Calculated properties

With r2SCAN, we obtain for strontium titanium lead oxide (Sr3TiPbO7) (#107) a ΔE_f of -2.68 eV per atom. With r2SCAN, we obtain for zirconium niobium oxide (ZrNbO4) (#119) an average DOS within approximately ±0.2 eV of the Fermi level of 0.773 states/eV per atom. With r2SCAN+D3(BJ), we obtain for C12H12N2Te2 (#2) a lattice constant a of 6.696 Å, a unit-cell parameter b of 7.489 Å, a c-axis length of 7.680 Å, a crystallographic density D_x of 2.313 g/cm³, a mean nearest-neighbour distance of 1.218 Å and a smallest first-neighbour distance of nitrogen of 1.334 Å. With PET-OMat-S (machine-learned potential), we obtain for Mg2Hf2Mn (I4/mmm) a compression modulus of 69 GPa. Calculations on ZrMgSi2O7 (#5) with HLE16 yield an average electronic part of the relative permittivity of 2.982 and a polarization-averaged long-wavelength refractive index of 1.727. Calculations on LaPt2Al2 intermetallic (#129) with r2SCAN yield a ΔE_f of -1.21 eV per atom. With WC, we obtain for CrAg2Se2F (#59) (spins alternating (010) planes) a maximum atom-resolved spin moment of 3.165 μ_B. Calculations on ordered Sn3CdTe0.5Se3.5 (#139) with r2SCAN yield a crystallographic density D_x of 6.253 g/cm³, a mean nearest-neighbour distance of 2.950 Å, a lattice constant a of 5.981 Å, a c-axis length of 24.02 Å and a mean Cd-site bond distance (CN = 6) of 2.975 Å. Calculations on Al6InP2As5 (#44) with PBEsol yield a computed direct band gap of 1.222 eV. Calculations on ordered In0.5Ga0.25Al0.25P (#156) with r2SCAN+D3(BJ) yield an elastic stiffness constant C33 of 171.1 GPa, an elastic stiffness constant C44 of 33.99 GPa, an isotropic Poisson ratio (VRH) of 0.280, a hardness (Vickers, empirical estimate) of 6.324 GPa, a polycrystalline longitudinal elastic wave velocity v_l of 5.771 km/s and a transverse wave speed c_T in a polycrystalline solid of 3.188 km/s. With r2SCAN, we obtain for UPt4B (P6/mmm) (+1.5% biaxial strain in the (11-20) plane, other dimensions held) (remark: doubtful: the cells may be in different spin or electronic states, so their differences needn't come from the stated change) a magnetic moment of 0.45 Bohr magnetons per atom. With HSE06, we obtain for RbB3S5 (#1) a ΔE_f of -0.71 eV per atom. Calculations on pyrite iridium dioxide with HSE06 yield a compression modulus of 346 GPa. With MEAM (force field), we obtain for Mn5Co intermetallic (#38) a V/N of 12.1 Å^3/atom. With r2SCAN+D3(BJ), we obtain for ordered BiSe1.75S0.25 (#8) (-0.8% uniaxial strain along [010]) a V/N of 27.3 Å^3/atom. With HSE06, we obtain for NbIrSi (Pnma) (on the lattice of ZrIrSi) an average DOS within approximately ±0.4 eV of the Fermi level of 0.235 states/eV per atom. Calculations on Ir7Pb intermetallic (#225) with SG4 yield a V/N of 14.9 Å^3/atom. With HSE06, we obtain for strontium vanadium nitride (Sr3VN3) (#63) a computed direct band gap of 2.233 eV. Calculations on VRbCsF2Br4 (#119) with r2SCAN yield a ΔE_f of -2.17 eV per atom. Calculations on manganese gold nitride (Mn3AuN) (#115) (-3% biaxial strain in the (110) plane) with r2SCAN yield a lattice constant a of 4.067 Å, a c-axis length of 3.846 Å, a crystallographic density D_x of 9.823 g/cm³, a mean nearest-neighbour distance of 2.134 Å, a smallest first-neighbour distance of gold of 2.757 Å and a longest Au–X distance (X = first-shell neighbor) of 2.955 Å. With GLLB-SC, we obtain for ordered In0.5Ga0.25Al0.25N (#44) (+2% biaxial strain in the (001) plane) a conduction-band effective mass of 0.16 mₑ. With SCAN+rVV10, we obtain for chromium boride (CrB3) (#166) a V/N of 7.8 Å^3/atom. With r2SCAN, we obtain for TaCd12 intermetallic (#204) a crystallographic density D_x of 8.865 g/cm³, a mean nearest-neighbour distance of 2.993 Å, a lattice constant a of 8.306 Å and a mean Ta-site bond distance (CN = 12) of 3.005 Å. With HSE06, we obtain for Y2SeO6 (I-42m) (-3% biaxial strain in the (110) plane) a computed direct band gap of 5.551 eV.